Simulation summary

| formula | space group | system | theory | remark | result | expt. |
|---|---|---|---|---|---|---|
| (100)-oriented Ga5N2P3 surface | Imm2, #44 | film thickness 3.6 Å | DFT (r2SCAN) | - | computed band-gap energy 2.51 eV | - |
| Y4SeS2 | R-3m, #166 | S-site Br (BrS), 1-in-8 replacement | DFT (r2SCAN) | - | unit-cell edge length a 3.924 Å; lattice parameter c 38.55 Å; average bond length at the dopant site (6 nearest neighbors) 2.916 Å; ΔV_atom/V_atom 1.097 % | - |
| NiHfSi3 | Cmmm, #65 | - | hybrid DFT (HSE06) | - | computed band-gap energy 0.00 eV | - |
| KHO | P21/c | neutral He interstitial, 24-atom cell | hybrid DFT (HSE06) | - | maximum displacement of a host atom from its unrelaxed position 0.119 Å | - |
| Ga5InTeSe5 | Cm, #8 | isolated sheet, 1-layer | PET-OMat-S+D3(BJ) (machine-learned potential) | - | cleaving energy 0.30 J/m^2 | - |
| FeNaK2O3 | Cmme, #67 | O-site N (NO) (next to 1 Fe), 1-in-12 replacement | hybrid DFT (HSE06) | - | computed largest gap near EF 1.944 eV; computed highest occupied to lowest unoccupied eigenvalue gap 1.944 eV; total spin moment per cell 1 μ_B; maximum atom-resolved spin moment 3.849 μ_B | - |
| orthorhombic CrYO3 | - | - | DFT (r2SCAN) | not the ground state | maximum atom-resolved spin moment 2.824 μ_B | ordered moment = 2.96 μB (for Cr, 4.2 K) |
| ScLuY2S6 | C2/m, #12 | - | optPBE-vdW | - | formation enthalpy -2.24 eV atom⁻¹ | - |